Calculated properties

Ge(001)-2x1:Cl, reaction SiH2Cl2(g) + Cl* → H* + SiHCl3(g) (exchange with a surface group; the two bonds swap partners) at a surface Sn atom next to Ge, 2.56 nm² cell by r2SCAN+rVV10 → TS distance between the H and Sn atoms that become bonded 1.91 Å, TS distance between the Si and Cl atoms that become bonded 2.29 Å, transition-state interatomic distance of the H–Si bond broken in the reaction 1.68 Å, transition-state interatomic distance of the Sn–Cl bond broken in the reaction 2.67 Å, lower bound on the TS imaginary frequency 138 cm-1